Calculated properties

[r²SCAN+rVV10] a free-standing (100) film of 6 cation layers cut from α-PbO2-type (Pbcn) GeO2, indexed on a 4.3 × 5.3 × 4.8 Å cell, with 1 HF taken up on each face per 25 Å² cell (remark: not checked against measurements): surface stress along the cell's 4.77 Å edge (positive if tensile) = -3.35 N/m, surface stress perpendicular to the cell's 4.77 Å edge (positive if tensile) = -0.96 N/m, magnitude of the shear surface stress along the cell's 4.77 Å edge = 0.00 N/m